Calculated properties

tetragonal PdNi₃ [P4/mmm]
functional: MEAM (force field)
shear modulus (Hill average): 78.29 GPa
Young's modulus (Hill average): 206.1 GPa
elastic constant C11: 320.2 GPa
elastic constant C12: 101.3 GPa
elastic constant C13: 151.6 GPa
elastic constant C33: 237.3 GPa

Rb5CuBi2 [R-3m]
functional: DFT-PBEsol
shear modulus (Hill average): 4.69 GPa
Young's modulus (Hill average): 12.63 GPa
elastic constant C11: 25.98 GPa
elastic constant C12: 10.98 GPa
elastic constant C13: 3.49 GPa
elastic constant C33: 35.02 GPa

Al3BP4 [Cm]
functional: DFT-r2SCAN
shear modulus (Hill average): 63.10 GPa
Young's modulus (Hill average): 156.6 GPa
Poisson's ratio (Hill average): 0.241
Vickers hardness (empirical estimate): 9.528 GPa
longitudinal speed of sound in a polycrystal: 8.654 km/s
transverse speed of sound in a polycrystal: 5.054 km/s

hexagonal Zr₆MnPb₂ [P-62m]
functional: PET-OMat-S (machine-learned potential)
shear modulus (Hill average): 47.08 GPa
Young's modulus (Hill average): 121.2 GPa
elastic constant C11: 155.5 GPa
elastic constant C12: 61.40 GPa
elastic constant C13: 74.63 GPa
elastic constant C33: 123.2 GPa

tetragonal Co₂Ni [I4/mmm]
functional: PET-OMat-S (machine-learned potential)
shear modulus (Hill average): 95.39 GPa
Young's modulus (Hill average): 241.9 GPa
elastic constant C11: 336.8 GPa
elastic constant C12: 53.62 GPa
elastic constant C13: 134.9 GPa
elastic constant C33: 245.1 GPa

tetragonal Ta₈Ni₃Pt [P422]
functional: EAM (force field)
shear modulus (Hill average): 51.68 GPa
Young's modulus (Hill average): 140.6 GPa
highest zone-centre vibration of the computed cell: 281.5 cm⁻¹
energy of mixing from Ta2Ni and Ta2Pt in the I4/mcm structure: -5.193 meV/atom
Poisson's ratio (Hill average): 0.360
longitudinal speed of sound in a polycrystal: 3.880 km/s

orthorhombic AgAuCu₄Ga₂Te₈ [Imm2]
functional: MACE-MPA-0 (machine-learned potential)
shear modulus (Hill average): 14.65 GPa
Young's modulus (Hill average): 39.64 GPa
highest zone-centre vibration of the computed cell: 184.3 cm⁻¹
energy of mixing from AuCu2GaTe4 and AgCu2GaTe4 in the Amm2 structure: -0.528 meV/atom
Poisson's ratio (Hill average): 0.353
longitudinal speed of sound in a polycrystal: 3.214 km/s

orthorhombic Ta₂C [Pnma]
functional: PET-OMat-S (machine-learned potential)
shear modulus (Hill average): 114.8 GPa
Young's modulus (Hill average): 298.2 GPa
Poisson's ratio (Hill average): 0.298
longitudinal speed of sound in a polycrystal: 5.189 km/s
transverse speed of sound in a polycrystal: 2.781 km/s
elastic Debye temperature: 384.2 K

SrRhO6I [P312]
functional: MACE-MPA-0 (machine-learned potential)
shear modulus (Hill average): 36.07 GPa
Young's modulus (Hill average): 93.83 GPa
elastic constant C11: 159.2 GPa
elastic constant C12: 67.90 GPa
elastic constant C13: 41.66 GPa
elastic constant C33: 107.7 GPa

tetragonal Ag₂Cu₃ [P4/mmm]
functional: PET-OMAD-S (machine-learned potential)
shear modulus (Hill average): 37.34 GPa
Young's modulus (Hill average): 102.5 GPa
elastic constant C11: 175.1 GPa
elastic constant C12: 100.3 GPa
elastic constant C13: 127.3 GPa
elastic constant C33: 142.8 GPa

monoclinic In₃AlGa₂P₆ [Cm]
functional: DFT-PBEsol
shear modulus (Hill average): 39.55 GPa
Young's modulus (Hill average): 100.9 GPa
highest zone-centre vibration of the computed cell: 407.3 cm⁻¹
energy of mixing from InGaP2 and InAlP2 in the Cm structure: 0.224 meV/atom
Poisson's ratio (Hill average): 0.276
Vickers hardness (empirical estimate): 5.972 GPa

orthorhombic CuSn₄ [Ccce]
functional: MACE-MPA-0 (machine-learned potential)
shear modulus (Hill average): 9.48 GPa
Young's modulus (Hill average): 26.71 GPa
highest zone-centre vibration of the computed cell: 136.0 cm⁻¹
Poisson's ratio (Hill average): 0.409
longitudinal speed of sound in a polycrystal: 2.915 km/s
transverse speed of sound in a polycrystal: 1.143 km/s